DFT (r2SCAN) predicts that Ag_i in orthorhombic molybdenum carbide (Mo2C) [Pbcn] (remark: not checked against measurements) has a solution energy of Ag relative to bulk Ag of 6.92 eV.

G0W0@ωB97X-D3(BJ)//ωB97X-D3(BJ) gives gaseous SiMe2(OEt)2 (name: diethoxydimethylsilane) an ionisation energy of occupied level 1, counted from the highest, degenerate levels grouped of 10.3 eV, an ionisation energy of occupied level 2, counted from the highest, degenerate levels grouped of 10.6 eV, an ionisation energy of occupied level 3, counted from the highest, degenerate levels grouped of 10.6 eV, an ionisation energy of occupied level 4, counted from the highest, degenerate levels grouped of 11.7 eV, an ionisation energy of occupied level 5, counted from the highest, degenerate levels grouped of 11.8 eV and an ionisation energy of occupied level 6, counted from the highest, degenerate levels grouped of 12.8 eV.

ωB97X-D3(BJ) gives the gas-phase oxidative addition Rh(CH2CHCH2)(CO)2 + HF → RhH(CH2CHCH2)F(CO)2 (remark: the path may end in a higher isomer of the product) an entropy change of the reaction at 298 K and 1 bar of -148.7 J/(mol K) and a ΔZPVE from reactants to products of 7.4 kJ mol⁻¹.

r2SCAN+rVV10 gives SiMe3Cl adsorbed on hydroxylated monoclinic ZrO2(001), with 7.5 bridging OH per nm² (coverage 0.93 per nm², intact) (remark: not checked against measurements; at best metastable, as a reacted form is lower in r2SCAN+rVV10) a binding energy to the surface (negative if bound) of -0.65 eV.

transition-state theory on PBEsol with r2SCAN+rVV10's prefactor gives one adsorbed O atom on an Au(111) substrate (remark: the same calculation in r2SCAN+rVV10 missed its lab check on barriers) a rate constant k_hop(25 °C) per path, easiest direction of 25000 s⁻¹, a rate constant k_hop(100 °C) per path, easiest direction of 1.3e+06 s⁻¹, a rate constant k_hop(250 °C) per path, easiest direction of 1.1e+08 s⁻¹ and a rate constant k_hop(400 °C) per path, easiest direction of 1.3e+09 s⁻¹.

DD-PBE0 on HSE06 geometries predicts that the (H_i + Mg_Al) complex in 2H-AlN (charge -1, spin 1/2, about Cs symmetry, nucleus: N with 4 Al at 1.87 to 1.92 Å and 1 H at 2.14 Å, 2.14 Å from the atom with the most spin) (remark: this charge is never the stable one) has an isotropic hyperfine parameter A_iso of ¹⁴N of 11.1 MHz, a ¹⁴N dipolar HFCC A_dip (A∥ = A_iso + 2A_dip) of 2.89 MHz, a quadrupolar coupling constant CQ for nitrogen-14 of -0.13 MHz and a site spin magnetisation (Voronoi-cell integration) of 0.051 electrons.

r2SCAN with semicore states predicts that an O atom (bonded to 1 Ga and 2 Zn at 1.81 to 1.90 Å) in amorphous Ga-Zn-O with Ga:Zn = 1:1 (sample 3, generated by quenching, no defect introduced) (remark: such values missed their lab check; a learned potential made the glass) has an electric quadrupole coupling constant C_Q of the O-17 nucleus of 5.27 MHz.

HSE06 ΔSCF on r2SCAN geometries predicts that a Ga atom (with a share of the trapped electrons; neighbours O at 1.87, 1.88 and 1.91 Å; nearest metal Ga at 2.40 Å; 3.31 Å from the defect) at interstitial H (charge -1; as a hydroxyl; nearest metals Ga at 2.3 Å, Ga at 2.3 Å, Ga at 2.4 Å, Ga at 2.5 Å and Ga at 2.9 Å) in a-Ga2O3 (remark: not checked against measurements; a learned potential made the glass; metals trap two of the electrons; includes a lasting rearrangement of the glass; without the cell's charged background, about 0.2 eV higher per unit of positive charge) has a Ga 2p binding energy relative to the average for gallium in the defect-free film of -0.58 eV.